r2SCAN gives θ-CuAl2 with Cl substituted on Al sites at the (101)[010] symmetric tilt grain boundary (substituting for Al 1.9 Å from the boundary plane, one solute atom per 0.92 nm²) (remark: not checked against measurements; a lower structure of the clean boundary exists; the solute relaxes over 1 Å off that site) an E_seg vs. substitutional solute in bulk CuAl2 (E_seg < 0: segregation favored) of -0.39 eV.

RPBE gives S substituting for Al at the coincidence interface of Al-terminated θ-CuAl2(001) with O-terminated α-quartz SiO2(0001) (one solute atom per 1.08 nm², matched at 3:5 surface cells, rotated by 15°, SiO2 strained by 3.5% and -0.4%) (remark: not checked against measurements; an idealized interface, with no sites tried inside the SiO2; the partner has distorted) a lowest segregation energy, referenced to a substitutional site in bulk CuAl2 (negative values favour segregation) of -1.64 eV.